Simulation summary

r2SCAN run on InVC2 (P3m1), neutral Li interstitial, 36-atom cell (remark: doubtful: the moment doesn't fit the electron count, so bands are partly filled on this k-mesh) finished: total spin magnetic moment of the cell = 0.555 Bohr magnetons, largest local magnetic moment (spin contribution) = 0.092 Bohr magnetons